DFT results

Calculations on a Zn_{Ga}-Fᵢ pair in GaN (charge -1, spin 1/2, about Cs symmetry, nucleus: Ga with 4 N at 1.95 to 1.96 Å, 2.68 Å from the atom with the most spin) with DD-PBE0 on HSE06 geometries yield a C_Q(⁶⁹Ga) of 5.18 MHz and an integrated spin magnetization in the atom's Voronoi volume of -0.001 electrons.